Calculated properties

According to r2SCAN+rVV10, the reaction Na-O + HF → Na-F + H-O of one molecule with one Na-O bond in glassy Na₂Si₂O₅ (at one 2.2 Å bond picked for a low transition state and for a low product, with the attacked Na bonded to 3 O, and the leaving O to 1 Si and 2 Na at angles of 87° and 145° to the bond, before the molecule comes) (remark: a learned potential made the glass) has a QTAIM charge of the attacked Na center of 0.89 e and a net atomic charge of the leaving O from Bader analysis of -1.62 e.